Calculated properties

The (001) surface of stishovite (SiO2) (P42/mnm) (4.0 Å film) was studied in BKS (force field), where its surface energy σ equals 4.51 J m-2. When SiO2 (amorphous) is measured, the mean surface energy is 0.26 J/m² (296 K, total surface energy, anhydrous, heat of solution).
The (110) surface of fluorite-type Al2Cu (Fm-3m) (10.1 Å film) was studied in PBE+D4 (remark: doubtful: it includes the strain energy of another functional's geometry), where its surface energy σ equals 1.65 J m-2.
Within SevenNet-0 (machine-learned potential), the (110) surface of TiNbRu2 (Fm-3m) (4.4 Å film) is found to have a surface energy σ of 1.15 J m-2.
The (11-20) surface of Ti2OS2 (P-6m2) (5.0 Å film) was studied in DFT-PBE (remark: doubtful: it includes the strain energy of another functional's geometry), where its surface energy σ equals 0.84 J m-2.
a (110)-oriented orthorhombic Ge1 Ni2 Si1 surface (Pmm2, no. 25) (4.6 Å film) was studied in DFT-r2SCAN (remark: doubtful: it includes the strain energy of another functional's geometry), where its surface energy σ equals 0.95 J m-2.
Within MACE-MPA-0 (machine-learned potential), a (001)-oriented monoclinic Ni3 Sb2 Sn2 surface (C2/m, no. 12) (15.1 Å film) is found to have a surface energy σ of 0.59 J m-2.
Within DFT (LDA), the (110) surface of CsCl-type MgRh (Pm-3m) (6.6 Å film) (remark: doubtful: it includes the strain energy of another functional's geometry) is found to have a surface energy σ of 1.87 J m-2.
a (001)-oriented cubic Mn1 Te2 surface (Pa$\bar{3}$, no. 205) (12.8 Å film) was studied in DFT-PBE, where its surface energy σ equals 0.31 J m-2.
The (100) surface of Ga2NAs (Pmn21) (7.1 Å film) was studied in PET-OMat-S (machine-learned potential), where its surface energy σ equals 0.48 J m-2.
a (101)-oriented L10 PdZn surface (4.4 Å film) was studied in DFT-r2SCAN (remark: doubtful: it includes the strain energy of another functional's geometry), where its surface energy σ equals 1.34 J m-2.
Within PET-MAD-S 1.6 (machine-learned potential), the (110) surface of Ti2HfCN2 (I4/mmm) (6.6 Å film) is found to have a surface energy σ of 1.46 J m-2.
a (10$\bar{1}$0)-oriented hexagonal C1 Si1 surface (P6$_3$/mmc, no. 194) (9.9 Å film) was studied in DFT-PBE (remark: doubtful: it includes the strain energy of another functional's geometry), where its surface energy σ equals 3.02 J m-2. Measurements on C1 Si1 (phase not stated) find a mean surface energy of 2.8 J/m² (ceramic).
Within DFT (LDA), a (001)-oriented tetragonal Cu1 O4 Sr2 surface (I4/mmm, no. 139) (12.1 Å film) (remark: doubtful) is found to have a surface energy σ of 0.72 J m-2.
Within SevenNet-0 (machine-learned potential), a (001)-oriented monoclinic Co1 Ni1 Si2 surface (P2$_1$, no. 4) (8.9 Å film) is found to have a surface energy σ of 0.93 J m-2.
Within PET-OMAD-S (machine-learned potential), a (10$\bar{1}$0)-oriented Ga1 N1 surface (5.6 Å film) is found to have a surface energy σ of 1.58 J m-2.
Within DFT (LDA), a (110)-oriented tetragonal Cr1 Hf1 N2 W2 surface (P4mm, no. 99) (6.4 Å film) (remark: doubtful) is found to have a surface energy σ of 2.52 J m-2.